## AgAuHgSiTe4 [I-4]
PET-OMAD-S (machine-learned potential) results
transverse elastic wave velocity in the polycrystal: 1.413 km s⁻¹
Debye temperature from elastic wave velocities: 151.6 K

## Ga4ScAl3O12 [P1]
MACE-MPA-0 (machine-learned potential) results
transverse elastic wave velocity in the polycrystal: 4.105 km s⁻¹
Debye temperature from elastic wave velocities: 617.6 K